Computed values

GGA-PBEsol gives Cd3ZnSe4 in P-43m a calculated bandgap of 0.75 eV.
r²SCAN gives Ni6MnSe8 in Fm-3m, cubic a DOS within ~0.4 eV of E_F of 0.653 states/eV per atom, a spin polarization near the Fermi level of -14.19 % and a maximum local spin moment of 3.251 Bohr magnetons.